[HSE06] AgF3 (space group C2/c, monoclinic): calculated Eg = 1.71 eV
[r²SCAN] B14C12N13 (space group P-3, trigonal): formation energy per atom = -0.90 eV atom⁻¹
[HSE06] MgAlBO4 (space group P1, triclinic): calculated Eg (direct) = 7.62 eV
[r²SCAN] RuAsSe (space group P21/c, monoclinic): total magnetic moment per atom = 0.00 μB per atom
[r²SCAN] Na2BiNbO6 (space group R3, rhombohedral): formation energy per atom = -1.97 eV atom⁻¹
[G0W0 with spin-orbit coupling] K7Hg4TlTe4 (space group P-43m, cubic): calculated Eg = 1.80 eV
[r²SCAN] AlB12C6N10 (space group Amm2, orthorhombic): volume per atom = 10.0 A^3/atom
[r2SCAN+U+rVV10] CaTiF5 (space group C2/c, monoclinic), (11-2) surface: ionisation energy = 4.50 eV
[r²SCAN] Ca3(AsO4)2 (space group C2/c): self-trapped hole (STH) binding energy = 1.06 eV, single-particle level of the hole polaron measured from the VBM = 2.77 eV, depth of the self-trapped hole level on O = 2.77 eV
[r²SCAN] BaCa8La2Y2Hf16Cu6Te13 (space group P4/mmm, tetragonal): crystallographic density Dx = 7.62 g/cm^3, atomisation energy per atom = 4.97 eV atom⁻¹, density of states at the Fermi energy = 0.348 per eV per atom
[r2SCAN+rVV10] Be2TeSe (space group Pmc21): calculated Eg = 2.71 eV
[r²SCAN] CsSc7Ir6Pt2Al3Te2 (space group Pmmm, orthorhombic): formation energy per atom = -1.18 eV atom⁻¹
[HSE06 with spin-orbit coupling] NiHf3S6 (space group P31m, trigonal): Eg,dir − Eg (HSE06+SOC) = 0.22 eV, HSE06 energy gap without minus with spin-orbit interaction = 0.01 eV
[r²SCAN] Th4Ir3 (space group I-43d, cubic), (332) surface: surface formation energy = 1.28 J m⁻²
[r2SCAN+U] NiTi7O16 (space group P21/m, monoclinic): crystallographic density Dx = 4.00 g/cm^3, energy above the convex hull of competing phases = 64 meV/atom
[HSE06] Ba3Cu2ScInO5Te2 (space group Cmce, orthorhombic): total magnetic moment per atom = 0.00 μB per atom
[PBEsol] CdZn7As8O28 (space group P1, triclinic): formation energy per atom = -1.34 eV atom⁻¹
[r²SCAN] Li2UMo2O10 (space group P-1, triclinic), (100) surface: ionisation energy = 7.21 eV
[r²SCAN] Sr4Sn2RuO10 (space group P21/c, monoclinic): crystallographic density Dx = 6.11 g/cm^3, energy above the convex hull of competing phases = 23 meV/atom, atomisation energy per atom = 5.25 eV atom⁻¹, density of states at the Fermi energy = 0.11 per eV per atom
[r²SCAN] BaCd4Al12Se9S12 (space group Fmm2): bulk elastic modulus = 31 GPa
[r²SCAN] garnet-type Cd3Ga2Ge3O12: crystallographic density Dx = 6.46 g/cm^3, energy above the convex hull of competing phases = -30 meV/atom, atomisation energy per atom = 4.52 eV atom⁻¹
[r²SCAN] SrIn14TcO24 (space group P-1, triclinic): volume per atom = 13.2 A^3/atom
[r2SCAN+rVV10] Pb2Bi25ThAsSe27 (space group Cm): formation energy per atom = -0.41 eV atom⁻¹
[DD-r2SCANH with spin-orbit coupling] CuAu2NbSe4 (space group P-42m, tetragonal): calculated Eg = 1.61 eV
[HSE06] Ca4Hf3O10 (space group Pbca, orthorhombic): calculated Eg (direct) = 6.23 eV, crystallographic density Dx = 6.36 g/cm^3, energy above the convex hull of competing phases = 11 meV/atom
[r2SCAN+rVV10] GaAlTe3 (space group Cc, monoclinic): volume per atom = 31.6 A^3/atom
[r2SCAN+rVV10] LaY2O4 (space group R-3m) (remark: the magnetic order is undecided): total magnetic moment per atom = 0.06 μB per atom
[r2SCAN+rVV10] NbTe (space group P-6m2): formation energy per atom = -0.24 eV atom⁻¹
[r²SCAN] Ga2IrO6 (space group Pnnm), (101) surface: surface formation energy = 0.58 J m⁻²
[r2SCAN+rVV10] Ga15PbSnSb15 (space group R3m), (10-10) surface: surface formation energy = 0.80 J m⁻²
[r²SCAN] V48Ga15BC16 (space group Pmm2, orthorhombic), (101) surface: surface formation energy = 2.27 J m⁻²
[r2SCAN+rVV10] MgZn2In4Al3SnSbN12 (space group P1, triclinic): formation energy per atom = -0.55 eV atom⁻¹